[MACE-MPA-0 (machine-learned potential)] Sr₂ZnPAs in No. 11: volume = 28.4 Å³/atom